When a Si atom (bonded to 2 H at 1.48 to 1.49 Å, 1 O at 1.64 Å and 1 Ge at 2.39 Å; bonded to the added H; 0.1 Å into the amorphous SiO2 from the Si0.75Ge0.25/SiO2 interface at the channel's lower face) at interstitial H (charge +1; 1.4 Å into the amorphous SiO2 from the Si0.75Ge0.25/SiO2 interface at the channel's lower face) in a stack of HfO2/SiO2 on (001) Si0.75Ge0.25 coherently strained to silicon is calculated with r²SCAN ΔSCF on HSE06 geometries (remark: atoms' shifts narrowly missed their lab check; one small model of the interface; the alloy is an ordered stand-in; not converged with the cell's size; the frozen core made Si's shifts 12% too large in test molecules; includes this model's interface dipole), the Si 2p XPS chemical shift relative to the average binding energy inside defect-free Si0.75Ge0.25 is 1.37 eV.